First-principles data

Calculations on CSi7 (P3m1) (at 3 gigapascals) with DFT (PBEsol) yield a cell volume per atom of 17 Å3/atom.

With PET-OMat-S (machine-learned potential), we obtain for PbCdSSe (Pmm2) a cell volume per atom of 33 Å3/atom.